Computed values

transition-state theory on HSE06-D3(BJ)//r²SCAN+rVV10 gives the reaction MoCl5 → MoCl4* + Cl* at a full inhibitor layer of aniline (bound by aniline + OH* → C6H6N* + H2O; 3.3 per nm²), less one molecule per cell, on hexagonal-phase La2O3(0001) hydroxylated to 10.0 OH groups/nm² (10 Pa gas pressure, 1.20 nm² cell) (remark: not checked against measurements; a surface atom is drawn up, over an unknown barrier; from a constrained structure, not a true saddle; other bonds change too; the slab has a lower form; the surface has many forms, and lower ones may exist; with estimated vibrations) a log10 of the reaction probability per impingement at T = 400 °C of 0.0.
transition-state theory on r²SCAN+rVV10 gives tris(acetylacetonato)rhodium adsorbed on clean (0001) facet of Ru (10 Pa gas pressure, 1.57 nm² cell) (remark: crowded by its periodic images; the adsorbed molecule has a nearly broken bond) a log10 θ_mol,eq (fractional, non-reactive) at 250 °C of 0.0.